First-principles data

At the r2SCAN+rVV10 level, ZnIn4P4S in R3m, No. 160 shows a computed Eg (direct) of 0.984 eV.
According to HSE, In4Al3P6Sb in Cm, No. 8 has a computed Eg (direct) of 1.800 eV.
According to HISS+SOC, ZrOSe in P4/nmm has a computed Eg (direct) of 1.529 eV.
At the HSE12s level, Si2S3O in C2, No. 5 (biaxial ε∥ = +2%, (010) plane) shows a computed Eg (direct) of 4.559 eV, a strain energy of 4.588 meV atom⁻¹ and an average in-plane stress (tensile positive) of 1.731 GPa.